Calculated properties

Task: estimate the r2SCAN+U, with Gd³⁺ and U = 5 eV result for Gd<sub>3</sub>Si<sub>2</sub>O<sub>8</sub>Br (Ima2) (U: 5, valence: 3).
Answer: uppermost filled 4f level position calculated with r2SCAN + Hubbard U -5.0 eV and r2SCAN+U energy of the lowest unoccupied 4f state 6.0 eV